DFT results

With DFT-r2SCAN, we obtain for C on Si's site next to Hf on Si's site in α-quartz SiO2 [P3221] (charge 0, C1 symmetry, local vibrational mode: the 3rd highest of 5, in a phonon gap) (remark: the structure may be metastable in r2SCAN) an angle of the motion from the c axis (for the defect's C) of 72 degrees.
With rev-vdW-DF2//r2SCAN+rVV10, we obtain for the reaction N-H* + AsH3 → N-AsH2* + H2 on amorphous Si<sub>2</sub>N<sub>2</sub>O slab bearing NH<sub>2</sub> (1.7 nm⁻²), OH (3.4 nm⁻²) and NH (3.4 nm⁻²) (in-plane cell area 1.18 nm²) (remark: not checked against measurements; its edge-sharing tetrahedra may be unusually reactive; one patch of a glass that a learned potential made; the slab has a lower form) a reaction energy (from the separated reactants to the adsorbed products) of 0.39 eV, a reaction energy (from the separated reactants to the separated products) of 0.39 eV and a desorption energy of the gaseous product of 0.00 eV.
With binary-encounter-Bethe (BEB) theory on Hartree-Fock orbitals with an ωB97M-V threshold, we obtain for gaseous SiMe3(NHMe) (name: trimethyl(methylamino)silane) (remark: not checked against measurements) an electron-impact ionization rate coefficient (Maxwellian electrons, kT = 2 eV) of 4.1e-16 m³/s, an electron-impact ionization rate coefficient (Maxwellian electrons, kT = 3 eV) of 3.2e-15 m³/s, an electron-impact ionization rate coefficient (Maxwellian electrons, kT = 5 eV) of 2.1e-14 m³/s and an electron-impact ionization rate coefficient (Maxwellian electrons, kT = 10 eV) of 1.1e-13 m³/s.
Calculations on OH-terminated a-InGaZnO<sub>4</sub> (rearranged) after substitution of Br for 3.4 OH per nm² (1.16 nm² slab cell) with r2SCAN+rVV10 (remark: a rebuilt layer, which a real surface needn't reach; one patch of a glass that a learned potential made) yield a mean Bader charge before the modification (surface Ga bonded to 1 Br of the added atoms) of 1.92 e, a mean Bader charge after the modification (surface Ga bonded to 1 Br of the added atoms) of 1.80 e, a mean length of the intact back bonds to O before the modification (surface Ga bonded to 1 Br of the added atoms) of 1.877 Å and a mean length of the intact back bonds to O after the modification (surface Ga bonded to 1 Br of the added atoms) of 1.852 Å.
Calculations on the gas-phase dissociation MoCl2Br3⁺ → MoCl2Br2⁺ + Br with ωB97M-V//ωB97X-D3(BJ) (remark: not checked against measurements; a ground state's spin is unsure) yield a dissociation energy at 0 K of 0.53 eV.
Calculations on polar orthorhombic ZrO<sub>2</sub> (space group 29) with cation-site La at 12.5% and compensating O vacancies on 3.12% of the O sublattice (Zr<sub>28</sub>La<sub>4</sub>O<sub>62</sub> SQS (one configuration), (001) film, in-plane strain +2% biaxial, single domain, long axis labelled 1, polarization axis labelled 3 with its sense taken from the fluorite parent) with r2SCAN+rVV10 (remark: the polar phase is strongly distorted) yield a clamped-ion piezoelectric constant e33 of 0.38 C/m², an internal-strain part of the piezoelectric constant e33 of -0.93 C/m² and a clamped-ion elastic constant C33 of 390 GPa.
With r2SCAN+rVV10, we obtain for the (010) surface of β-Ga<sub>2</sub>O<sub>3</sub>, hydroxylated with 5.8 terminal and 5.8 bridging OH groups per nm², following adsorption of 1.5 HF per nm² (1.37 nm² slab cell) (remark: from a provisional projection) a mean F-Ga ICOHP (added F bonded to 1 Ga) of -5.74 eV and a mean F-Ga bond order ICOBI (added F bonded to 1 Ga) of 0.48.
With RPBE-D3//r2SCAN+rVV10, we obtain for clean anatase TiO<sub>2</sub>(101) with adsorbed HCl (molecularly adsorbed at 0.86 per nm²) (remark: not checked against measurements) an adsorption energy (negative if bound) of -0.44 eV.